| Crystal | Method | Remark | Result |
|---|---|---|---|
| Σ87 (11 -7 2)[11-2] symmetric tilt grain boundary in bcc W | RPBE | the same calculation in r2SCAN missed its lab check | grain boundary energy 2.579 J/m² |
| Σ5 (210)[001] symmetric tilt grain boundary in CsCl-type IrAl | RPBE | not checked against measurements | grain boundary energy 1.252 J/m² |
| the Σ9 (552)/(-1-12)[1-10] asymmetric tilt grain boundary in CsCl-type RuAl | DFT-PBEsol | not checked against measurements | grain boundary energy 1.758 J/m² |
| the Σ25 (710)[001] symmetric tilt grain boundary in fcc Rh | DFT-r2SCAN | this method missed its lab check | grain boundary energy 1.54 J/m²; excess volume per area 0.28 Å |
| Σ3 [1-10] asymmetric tilt grain boundary with (77-5)/(-1 -1 11) boundary planes in fcc Cu | RPBE | the same calculation in r2SCAN missed its lab check; may depend on the cell's size | grain boundary energy 0.534 J/m² |
| [1-10] symmetric tilt Σ51(117) GB in face-centred cubic Al | DFT-PBEsol | the same calculation in r2SCAN missed its lab check | grain boundary energy 0.502 J/m² |
| the Σ11 (441)/(-2-25)[1-10] asymmetric tilt grain boundary in bcc Ta | DFT-PBEsol | the same calculation in r2SCAN missed its lab check; may depend on the cell's size | grain boundary energy 1.504 J/m² |
| Σ53 (6-41)[11-2] symmetric tilt grain boundary in bcc Mo | DFT-PBEsol | the same calculation in r2SCAN missed its lab check | grain boundary energy 2.154 J/m² |
| Σ75 (7-51)[11-2] symmetric tilt grain boundary in fluorite CoSi2 | RPBE | not checked against measurements; may include another fault beside the boundary; a lower structure may exist; may depend on the cell's size | grain boundary energy 1.003 J/m² |
| the Σ13 (510)[001] symmetric tilt grain boundary in CsCl-type RhAl | DFT-r2SCAN | not checked against measurements | grain boundary energy 1.351 J/m²; excess volume per area 0.41 Å |
| the Σ11 (113)[1-10] symmetric tilt grain boundary in rock-salt TiN | DFT-PBEsol | not checked against measurements | grain boundary energy 2.869 J/m² |
| [1-210]-tilt (30-31) symmetric grain boundary in hexagonal close-packed zirconium | DFT-PBEsol | the same calculation in r2SCAN missed its lab check; a lower structure may exist; may depend on the cell's size | grain boundary energy 0.474 J/m² |